DFT results

tetragonal Mn-Pd-Al compound MnPdAl2 (P4/mmm, #123) by r2SCAN → net spin moment 0.8 μB/atom
hexagonal ordered VSe1.5S0.5 (P-6m2, #187) by r2SCAN+rVV10 → net spin moment 0.0 μB/atom
monoclinic K2Au2PaTe4 (potassium gold protactinium telluride) (C2/m, #12) by r2SCAN+rVV10 → net spin moment 0.0 μB/atom
tetragonal Y2NiIr3Ge4 (yttrium nickel iridium germanide) (P-4m2, #115) by r2SCAN → net spin moment 0.1 μB/atom
eta-Zr3V3N by r2SCAN → net spin moment 0.0 μB/atom
tetragonal Co8Ge (cobalt germanide) (I4/mmm, #139) by r2SCAN → net spin moment 1.6 μB/atom
monoclinic Sr3CuSb2O9 (C2/m, #12) by r2SCAN → net spin moment 0.0 μB/atom
rhombohedral Rb3NaU3S8 (rubidium sodium uranium sulfide) (R-3m, #166) by r2SCAN+rVV10 → net spin moment 0.4 μB/atom
monoclinic Cs3TlNp2Se6 (cesium thallium neptunium selenide) (C2/m, #12) by r2SCAN+rVV10 → net spin moment 0.0 μB/atom
cubic LiCu3MnSe4 (lithium copper manganese selenide) (P-43m, #215) by r2SCAN → net spin moment 0.3 μB/atom
monoclinic KCuMnCl6 (potassium copper manganese chloride) (C2, #5) by r2SCAN+U+rVV10 → net spin moment 0.6 μB/atom
hexagonal KPuO2(CO3) (P63/mmc, #194) by r2SCAN+U → net spin moment 0.0 μB/atom
hexagonal ZnSc4N3 (zinc scandium nitride) (P63/mmc, #194) by r2SCAN → net spin moment 0.0 μB/atom
triclinic ordered Zr0.5Ti0.5Br3 (P-1, #2) by r2SCAN+U+rVV10 → net spin moment 0.0 μB/atom
cubic Cu3V4O12 (copper vanadium oxide) (Im-3, #204) by r2SCAN+U → net spin moment 0.1 μB/atom
rhombohedral Cr2(PO4)3 (R-3c, #167) by r2SCAN+U → net spin moment 0.2 μB/atom
orthorhombic YMn2AlC (yttrium manganese aluminum carbide) (Cmcm, #63) by r2SCAN → net spin moment 0.0 μB/atom
Mn2CoRh9 (P4/mmm) by r2SCAN → net spin moment 0.0 μB/atom
SrAgHg2F8 (I-4m2) by r2SCAN → net spin moment 0.1 μB/atom
Ni5Te (P-62m) by r2SCAN → net spin moment 0.0 μB/atom
tetragonal Ti-Ir-Pt compound Ti3Ir2Pt (P4/mmm, #123) by r2SCAN → net spin moment 0.0 μB/atom
tetragonal Y-Fe-Au compound Y5Fe2Au (I4/mcm, #140) by r2SCAN → net spin moment 0.3 μB/atom
monoclinic KCrP2S7 (C2, #5) by r2SCAN → net spin moment 0.0 μB/atom
MgMnGe (P4/nmm) by r2SCAN → net spin moment 0.0 μB/atom